Calculated properties

| crystal | space group | functional | result |
|---|---|---|---|
| Pd₄Cu₃Zn | I4/mmm | DFT-r2SCAN | unscreened free-electron (Drude) plasma energy 5.72 eV; LSPR quality factor −ε′/ε″ (λ = 633 nm) 0.39; solar-weighted absorptance of an optically thick sample 37 %; VLT (10 nm film) 25 %; hyperbolic bandwidth 0.00 eV; mean imaginary part of the interband dielectric function from 800 to 2500 nm 24 |
| YTiFe₄ | F4̄3m | DFT-r2SCAN | 400–700 nm absorption cross section per volume of a sphere in water in the small-particle limit 14 μm²/μm³; 700–1350 nm absorption cross section per volume of a sphere in water in the small-particle limit 3.5 μm²/μm³ |